## MnBiO3 (C2/c, #15)
HSE06 results
Mn spin moment: 3.35 μ_B
measured: MnBiO3 (monoclinic perovskite, C2): ordered moment 3.2 μB (for Mn, 20 K, neutron powder diffraction)